At the ωB97X-D3(BJ) level, an intermediate structure in the gas-phase conversion of Ni(CO)<sub>3</sub> and HBr into NiHBr(CO)<sub>3</sub> by oxidative addition (singlet state, old and new bonds both present) shows a Br–H separation for the bond that undergoes scission in the reaction of 1.46 Å, a Mayer bond order of the Br–H bond broken in the reaction of 0.83, a r_Ni–Br (bond formed during the reaction) of 2.71 Å, a bond order (Mayer) of the Ni–Br bond formed on going from reactants to products of 0.28, a r_Ni–H (bond formed during the reaction) of 1.93 Å and a bond order (Mayer) of the Ni–H bond formed on going from reactants to products of 0.12. At the ωB97X-D3(BJ) level, the pre-reaction complex of the gas-phase oxidative addition Ru(CH<sub>2</sub>CHCHCH<sub>2</sub>)(CO)<sub>2</sub> + HBr → RuH(CH<sub>2</sub>CHCHCH<sub>2</sub>)Br(CO)<sub>2</sub> (S = 0) shows a Br–H separation for the bond that undergoes scission in the reaction of 1.43 Å, a Mayer bond order of the Br–H bond broken in the reaction of 0.95, a r_Ru–Br (bond formed during the reaction) of 2.62 Å, a bond order (Mayer) of the Ru–Br bond formed on going from reactants to products of 0.41, a r_Ru–H (bond formed during the reaction) of 3.29 Å and a bond order (Mayer) of the Ru–H bond formed on going from reactants to products of 0.00.